{"compound": "saddle point for the gas-phase TiHI3 + SiH4 → TiH2I2 + SiH3I ligand-exchange reaction", "system": "singlet path", "method": "ωB97X-D3(BJ)", "Ti-I distance (breaking bond) [Å]": 2.71, "Ti-I Mayer bond order (breaking bond)": 0.73, "Si-H distance (breaking bond) [Å]": 1.64, "Si-H Mayer bond order (breaking bond)": 0.49, "Ti-H distance (forming bond) [Å]": 1.78, "Ti-H Mayer bond order (forming bond)": 0.41}